Q: What does r²SCAN on r²SCAN+rVV10 geometries give for a free-standing (011) film of 8 cation layers cut from polar orthorhombic (Pca21) Hf0.5Zr0.5O2 (polar axis c, Hf and Zr in alternate planes, with 4 H2O taken up on each face per 37 Å² cell) (remark: not checked against measurements; some molecules are loosely bound and turn easily; sensitive to the arrangement of H)?
A: The vacuum level offset ΔE_vac (positive polar face minus negative polar face) is -1.88 eV.

Q: What does LDA on r²SCAN+rVV10 geometries give for a free-standing (111) slab of polar orthorhombic (Pca21) ZrO2 with 3 cation layers (polar axis [001], F-substituted surfaces, 4 O per 46 Å² on each face exchanged for 2 F apiece) (remark: not checked against measurements; it may have no barrier to the lower form; only metastable)?
A: The vacuum level offset ΔE_vac (positive polar face minus negative polar face) is -0.47 eV.

Task: estimate the r²SCAN+rVV10 result for a free-standing (111) slab of polar orthorhombic (Pca21) HfO2 with 5 cation layers (polar direction c, 45 Å² surface cell with 2 H⁺ attached to the negative face and 2 OH⁻ to the positive face) (remark: not checked against measurements; sensitive to the arrangement of H).
Answer: vacuum level offset ΔE_vac (positive polar face minus negative polar face) 0.07 eV and ΔIP vs. bare film (bulk VBM reference, mean of both surfaces) -1.81 eV